Computed values

r2SCAN meta-GGA run on Zn2Mg2Se3Te in #8 finished: electron effective mass = 0.16 electron masses
HSE06+D3(BJ) run on In2Sb2Te3Se3 in #6 finished: electron effective mass = 0.17 electron masses
r2SCAN+D3(BJ)-ATM run on Al4ScP3Se3 in #25 finished: electron effective mass = 0.60 electron masses
HSE06 hybrid DFT run on B5P3AsSb in #160 finished: electron effective mass = 0.31 electron masses
BEEF-vdW run on K2Na3H5 in C2/m finished: electron effective mass = 0.59 electron masses
WC run on YCaKF6 in #174 finished: electron effective mass = 0.69 electron masses
AK13 run on Ga4In2SbP5 in #8 finished: electron effective mass = 0.17 electron masses
r2SCAN meta-GGA run on Ti2PbMgO6 in #25 (remark: doubtful) finished: electron effective mass = 1.01 electron masses
optB86b-vdW run on Po3SeS5 in P1 finished: electron effective mass = 0.30 electron masses
r2SCAN meta-GGA run on ScCa2IO6 in #146 finished: electron effective mass = 1.36 electron masses
r2SCAN-L run on Ga3Al5As4P4 in R3m finished: electron effective mass = 0.38 electron masses
DFT (PBEsol) run on AuIn3O6 in #2 finished: electron effective mass = 0.21 electron masses
rVV10 run on H2Ba2SOI2 in #8 finished: electron effective mass = 0.80 electron masses
DFT-LDA run on Mo3S5Se in #156 finished: electron effective mass = 0.59 electron masses
DFT (PBEsol) run on AgLiB2Te4 in #82 finished: electron effective mass = 0.75 electron masses
r2SCAN meta-GGA run on Al3As2P in #44 (remark: doubtful) finished: electron effective mass = 0.32 electron masses
DFT-LDA run on SeP2O6F2 in #147 (remark: doubtful) finished: electron effective mass = 3.03 electron masses
DFT (PBEsol) run on NbGaBa2O6 in #225 (remark: doubtful) finished: electron effective mass = 1.58 electron masses
DFT (PBEsol) run on Nb2NaKO6 in #160 finished: electron effective mass = 0.67 electron masses
SOGGA run on SrBiF5 in C2/c finished: electron effective mass = 1.35 electron masses
r2SCAN meta-GGA run on Ca2AlGaNb2O10 in C2 finished: electron effective mass = 1.06 electron masses
r2SCAN meta-GGA run on Zn2SiO4 in P-3m1 finished: electron effective mass = 0.34 electron masses
HSE06 hybrid DFT run on PdLiNaF6 in #149 (remark: doubtful) finished: electron effective mass = 3.76 electron masses
mBJ run on ZrHfPb2O6 in #44 finished: electron effective mass = 0.46 electron masses